DFT results

According to DFT-r2SCAN, Ba<sub>6</sub>MoWO<sub>12</sub> (R-3) ((10-10)-plane biaxial strain: +1%) (remark: doubtful) has a m<sub>h</sub>* (harmonic average over directions) of 4.162 mₑ. According to DFT-PBEsol, MnGaGe (P4/nmm) (+2.4% biaxial strain in the (001) plane) has a magnetization M of 0.55 μ_B/atom. Measurements on unstrained MnGaGe (Cu2Sb type, P4/nmm) find a saturation moment per atom of 0.553 μB.